DFT results

Q: What does VASP (PBE) give for the Y3Si5 contact to 3 × 10²⁰ cm⁻³ doped Si with La as the first layer?
A: The electron barrier Φe is 0.239 eV, the Fermi level depth in the slab's bands is 0.00 eV and the log10 of the p-type specific contact resistance is -8.78 Ω cm².

Q: What does VASP (PBE) give for A-type NiSi2/Si with P on 1/3 of the sites in plane 2 at a doping level of 2.5 × 10²⁰/cm³?
A: The electron barrier Φe is -0.160 eV, the Fermi level depth in the slab's bands is 0.16 eV and the log10 of the p-type specific contact resistance is -7.92 Ω cm².